Ag2InAlO4 (P-1), P-1 ordering by PBE → calculated band gap 0.80 eV
Li6CSe (P-6m2) by PBE → lowest optical phonon at the zone centre (negative if imaginary) -66.41 cm⁻¹
Tl2FeGaF7 (Imma) by PBE+U → energy of formation -2.54 eV/atom
HgZn3Se2Te2 (P3m1), biaxially strained by +3% in the (0001) plane by PBE → volume 29.4 Å³/atom